crystal  space group  case  theory  result
Ga5N4As  R3m  neutral Ga vacancy (site 5 of 5), 30-atom cell  SOGGA  density of states within about 0.4 eV of the Fermi level 0.179 states/eV per atom
Mo3VS5Se3  P3m1  neutral Mo vacancy (site 1 of 3), 36-atom cell  DFT (r2SCAN)  density of states within about 0.4 eV of the Fermi level 0.264 states/eV per atom; spin polarisation near the Fermi level -15.96 %; net spin moment of the cell 2.849 μB; largest spin moment on one atom 0.954 μB
AlIn5As3Sb3  Amm2  -  DFT (PBEsol)  density of states within about 0.4 eV of the Fermi level 0.357 states/eV per atom
SnGe3  R3m  neutral Ge monovacancy (site 4 of 6), 32-atom cell  hybrid DFT (HSE06)  density of states within about 0.4 eV of the Fermi level 0.133 states/eV per atom
Pd2PtSrAs  C2/m  -  HISS  density of states within about 0.4 eV of the Fermi level 0.352 states/eV per atom
δ-SnAu  P6_3/mmc  Y substituting for Sn, 12.5% Y  DFT (PBEsol)  density of states within about 0.4 eV of the Fermi level 0.385 states/eV per atom
CrWB  Pnma  -  DFT (PBEsol)  density of states within about 0.4 eV of the Fermi level 0.666 states/eV per atom
SnIn4Ag3Sr2  P-4m2  neutral Sn-on-In antisite (site 1 of 3), 30-atom cell  DFT (PBEsol)  density of states within about 0.4 eV of the Fermi level 0.391 states/eV per atom